First-principles data

r2SCAN meta-GGA predicts that the (11-20) surface plane of Co3 Ni1 Pd1 (R3m, no. 160) (7.6 Å thick film) (remark: doubtful: it includes the strain energy of another functional's geometry) has an E_surf of 2.0 J m⁻².
HSE06 hybrid DFT gives the (100) surface plane of Ge1 La1 Mn2 Si1 (I4mm, no. 107) (8.0 Å thick film) (remark: doubtful) a workfunction of 3.8 eV.
DFT-LDA gives Au2 Ga2 Mg1 Sr1 (P-3m1, no. 164) (remark: doubtful) a mean density of states in a window of roughly ±0.4 eV centred on EF of 0.391 states/eV per atom.
DFT (PBEsol) predicts that Ni on the Zn site (site 5 of 5) in Cd3 O8 Zn5 (P3m1, no. 156) (1 of 15 replaced) has an energy of substitution of 2.3 eV.